DFT results

We ran DFT (r2SCAN) on EuAgP<sub>4</sub>O<sub>12</sub> in P2<sub>1</sub>/c and found that its minimum P–O interatomic distance is 1.48 angstrom, its minimum Eu–O interatomic distance is 2.37 angstrom and its minimum Ag–O interatomic distance is 2.44 angstrom. We ran r²SCAN+rVV10 on BaEuI<sub>4</sub> in C2/c and found that its minimum Eu–I interatomic distance is 3.16 angstrom and its minimum Ba–I interatomic distance is 3.45 angstrom. We ran r²SCAN+rVV10 on Tl2Y2PaSe6 in C2/m and found that its minimum Pa–Se interatomic distance is 2.86 angstrom, its minimum Y–Se interatomic distance is 2.87 angstrom and its minimum Tl–Se interatomic distance is 3.29 angstrom. We ran r²SCAN+rVV10 on InSnBr3 in R-3 and found that its minimum Sn–Br interatomic distance is 2.77 angstrom and its minimum In–Br interatomic distance is 3.22 angstrom. We ran r²SCAN+rVV10 on KAmSiS<sub>4</sub> in P2<sub>1</sub> and found that its minimum Si–S interatomic distance is 2.10 angstrom, its minimum Am–S interatomic distance is 2.82 angstrom and its minimum K–S interatomic distance is 3.21 angstrom. We ran r²SCAN+rVV10 on BaNpCl<sub>6</sub> in R-3 and found that its minimum Np–Cl interatomic distance is 2.61 angstrom and its minimum Ba–Cl interatomic distance is 3.08 angstrom. When La<sub>2</sub>IrSn<sub>2</sub> in C2/m is calculated with DFT (r2SCAN), the minimum Ir–Sn interatomic distance is 2.71 angstrom and the minimum La–Ir interatomic distance is 3.12 angstrom. When Sc2ZrInO in P4/mmm, tetragonal is calculated with DFT (r2SCAN), the minimum Sc–O interatomic distance is 2.18 angstrom, the minimum Zr–O interatomic distance is 2.32 angstrom and the minimum Zr–In interatomic distance is 3.09 angstrom. We ran r²SCAN+U on SrMg<sub>2</sub>VF<sub>8</sub> in Cmmm and found that its minimum Mg–F interatomic distance is 1.95 angstrom, its minimum V–F interatomic distance is 2.08 angstrom and its minimum Sr–F interatomic distance is 2.34 angstrom. When EuCoGeN in P4/nmm is calculated with DFT (r2SCAN), the minimum Ge–N interatomic distance is 1.87 angstrom, the minimum Co–Ge interatomic distance is 2.29 angstrom and the minimum Eu–N interatomic distance is 2.38 angstrom. We ran r²SCAN+rVV10 on GaPoBr in Pnnm and found that its minimum Ga–Br interatomic distance is 2.37 angstrom and its minimum Ga–Po interatomic distance is 2.72 angstrom. When C<sub>13</sub>H<sub>13</sub>NO<sub>2</sub> in Cc is calculated with r²SCAN+rVV10, the minimum C–H interatomic distance is 1.08 angstrom, the minimum C–O interatomic distance is 1.23 angstrom, the minimum C–N interatomic distance is 1.36 angstrom and the C–C nearest-neighbor distance is 1.39 angstrom. When C8H11NO2S in P-1 is calculated with r²SCAN+rVV10, the minimum H–N interatomic distance is 1.02 angstrom, the minimum C–H interatomic distance is 1.08 angstrom, the C–C nearest-neighbor distance is 1.39 angstrom and the minimum O–S interatomic distance is 1.44 angstrom. We ran r²SCAN+rVV10 on Fr<sub>2</sub>AuAsCl<sub>6</sub> in Fm-3m and found that its minimum As–Cl interatomic distance is 2.52 angstrom, its minimum Au–Cl interatomic distance is 2.67 angstrom and its minimum Fr–Cl interatomic distance is 3.67 angstrom. We ran DFT (r2SCAN) on YNbIr<sub>2</sub>Sb<sub>2</sub> in Pmn2<sub>1</sub> and found that its minimum Nb–Ir interatomic distance is 2.50 angstrom, its minimum Ir–Sb interatomic distance is 2.65 angstrom and its minimum Y–Ir interatomic distance is 2.83 angstrom. We ran DFT (r2SCAN) on ZnHfN<sub>2</sub> in R-3m and found that its minimum Zn–N interatomic distance is 1.80 angstrom and its minimum Hf–N interatomic distance is 2.20 angstrom. We ran DFT (r2SCAN) on Ba7Ga(BO3)6 in R-3 and found that its minimum B–O interatomic distance is 1.37 angstrom, its minimum Ga–O interatomic distance is 2.01 angstrom and its minimum Ba–O interatomic distance is 2.63 angstrom. We ran DFT (r2SCAN) on Sc<sub>3</sub>Ir<sub>7</sub>Si<sub>4</sub> in C2/m and found that its minimum Ir–Si interatomic distance is 2.31 angstrom, its minimum Sc–Si interatomic distance is 2.76 angstrom and its minimum Sc–Ir interatomic distance is 2.85 angstrom. We ran DFT (r2SCAN) on PbCeWO6 in P-31c and found that its minimum W–O interatomic distance is 1.93 angstrom, its minimum Ce–O interatomic distance is 2.24 angstrom and its minimum Pb–O interatomic distance is 2.57 angstrom. When NbF<sub>5</sub> (niobium pentafluoride) in C2/m is calculated with r²SCAN+rVV10, the minimum Nb–F interatomic distance is 1.83 angstrom. We ran r²SCAN+rVV10 on C22H28Cl6O9 in R3m and found that its minimum H–O interatomic distance is 0.99 angstrom, its minimum C–H interatomic distance is 1.08 angstrom, its minimum C–O interatomic distance is 1.42 angstrom and its minimum C–Cl interatomic distance is 1.78 angstrom. We ran DFT (r2SCAN) on MgRu<sub>2</sub>Ge<sub>2</sub> in P4/mbm and found that its minimum Ru–Ge interatomic distance is 2.53 angstrom and its minimum Mg–Ge interatomic distance is 2.74 angstrom. When La<sub>3</sub>YV<sub>4</sub>O<sub>16</sub> in C222 is calculated with DFT (r2SCAN), the minimum V–O interatomic distance is 1.71 angstrom, the minimum Y–O interatomic distance is 2.34 angstrom and the minimum La–O interatomic distance is 2.42 angstrom. We ran DFT (r2SCAN) on La<sub>5</sub>Co<sub>2</sub>Cu<sub>2</sub> in Ima2 and found that its Co–Co nearest-neighbor distance is 2.40 angstrom, its minimum La–Co interatomic distance is 2.50 angstrom, its minimum Co–Cu interatomic distance is 2.55 angstrom and its minimum La–Cu interatomic distance is 2.90 angstrom.